Simulation summary

Task: estimate the vdW-DF2 result for a P atom occupying a Te lattice site (PTe) (next to 1 Cd and 3 Zn) in MgCd2ZnTe4 [R3m, #160] (on 1 of 16 sublattice sites).
Answer: substitution energy E_sub 1.3 eV

Task: estimate the HSE06 hybrid DFT result for a Cd atom occupying a Ca lattice site (CdCa) in CaMgNi2In4 [Amm2, #38] (on 1 of 4 sublattice sites).
Answer: substitution energy E_sub 1.4 eV

Task: estimate the r2SCAN meta-GGA result for Sn substituting for Ga (9-fold site) in CaAg6Ga4 [P-6m2] (1 in 12).
Answer: substitution energy E_sub 0.4 eV

Task: estimate the rev-vdW-DF2 result for a Hf atom occupying a Sc lattice site (HfSc) (next to 10 Cu and 8 Ni) in Sc2Ni5Cu5 [Pmmm, #47] (on 1 of 4 sublattice sites) (remark: doubtful: it includes the strain energy of another functional's geometry).
Answer: substitution energy E_sub 0.2 eV

Task: estimate the TM result for Ag substituting for Ni in SrNi2Ge [P63/mmc] (1 in 16) (remark: doubtful: it includes the strain energy of another functional's geometry).
Answer: substitution energy E_sub 0.7 eV

Task: estimate the DFT (PBEsol) result for Pb substituting for In (site 2 of 4) in In4AlAs3Sb2 [P1] (1 in 12) (remark: doubtful).
Answer: substitution energy E_sub 1.0 eV

Task: estimate the r2SCAN meta-GGA result for an Al atom occupying a Zn lattice site (AlZn) (site 5 of 6) in ordered ZnSe0.125Te0.875 [Pmm2, #25] (on 1 of 16 sublattice sites).
Answer: substitution energy E_sub 1.4 eV

Task: estimate the BEEF-vdW result for a Zr atom occupying a Ta lattice site (ZrTa) (site 3 of 3) in Ta5Mo3 [C2/m, #12] (on 1 of 15 sublattice sites) (remark: doubtful: it includes the strain energy of another functional's geometry).
Answer: substitution energy E_sub 0.5 eV